First-principles data

Formula; System; Method; Remark; Result
InGaZnO4 (R3m) with Ge on 6.25% of the Zn sites (7.7×10²⁰ cm⁻³); crystal with Ga and Zn in separate layers, periodic array of neutral dopants, at the undoped r2SCAN lattice, no spin-orbit coupling; LAK on r2SCAN geometries; not checked against measurements; "shift of the valence band edge on doping (aligned at the host's cores) -0.067 eV; spectral weight kept by the valence band edge 82 %; share of the valence band edge on Ge 0.0 %; shift of the conduction band edge on doping (aligned at the host's cores) -0.093 eV; spectral weight kept by the conduction band edge 98 %; share of the conduction band edge on Ge 1.3 %"
3C-SiC (F-43m) with B on 6.25% of the C sites (3.0×10²¹ cm⁻³); periodic array of neutral dopants, at the undoped r2SCAN lattice, no spin-orbit coupling; TASK on r2SCAN geometries; not checked against measurements; "shift of the valence band edge on doping (aligned at the host's cores) 0.494 eV; spectral weight kept by the valence band edge 74 %; share of the valence band edge on B 17 %; shift of the conduction band edge on doping (aligned at the host's cores) 0.138 eV; spectral weight kept by the conduction band edge 99 %; share of the conduction band edge on B 2.0 %"